* B4 magnesia, neutral V_Mg, O-rich environment, 36 atoms per supercell: r2SCAN E_f 3.55 eV